Calculated properties

- O-site N dopant in a-InGaZnO<sub>4</sub> (3 K/ps quench), charge -1, as a nitride ion, with N bonded to Ga at 1.94 Å, Ga at 1.96 Å, Zn at 2.02 Å, In at 2.15 Å: r2SCAN (remark: a learned potential made the glass) highest harmonic LVM wavenumber of the defect in a rigid host 638 cm⁻¹, QTAIM charge of that N atom -1.59 e